crystal; case; functional; remark; result
amorphous HfO2 on an amorphous SiO2 substrate; "Si atom (bonded to 1 H at 1.59 Å and 4 O at 1.64 to 1.81 Å; bonded to the added H; 2.4 Å into the amorphous SiO2 from the interface) at interstitial H (charge -1; 0.9 Å into the amorphous SiO2 from the interface) in a stack"; PBEsol ΔSCF on HSE06 geometries; "atoms' shifts narrowly missed their lab check; one small model of the interface; the frozen core made Si's shifts 12% too large in test molecules; not converged with the cell's size"; "ΔEB(Si 2p) referenced to the average line position inside the a-SiO2 layer without the defect -0.38 eV; initial-state contribution to the Si 2p core-level shift relative to the mean line position inside defect-free amorphous SiO2 0.08 eV"
an antiparallel bilayer of HfSe2 in AbC AcB stacking; under a vertical pressure of 2 GPa, sites lettered from the bottom, anions in capitals; HSE06 on r2SCAN+rVV10 geometries; not checked against measurements; "VB edge position at Γ relative to E_vac on the upper side -6.026 eV; layer-projected weight of the valence band maximum (VBM) on layer 1 from the bottom 70 %; layer-projected weight of the valence band maximum (VBM) on layer 2 from the bottom 30 %; conduction band minimum at M relative to the top vacuum level -4.811 eV; layer 1 contribution to the CBM (layers counted from the bottom) 20 %; layer 2 contribution to the CBM (layers counted from the bottom) 80 %"